Calculated properties

Within r2SCAN, Ba4B8TeO19 (#9) is found to have an E_form of -2.71 eV/atom.
Within r2SCAN, LaYMn2Si4 (#6) is found to have an E_form of -0.63 eV/atom.
Within r2SCAN, AgAlP2S6 (#43) is found to have an E_form of -0.53 eV/atom.
C13H24OS2 (#4) was studied in r2SCAN+rVV10, where its E_form equals -0.17 eV/atom.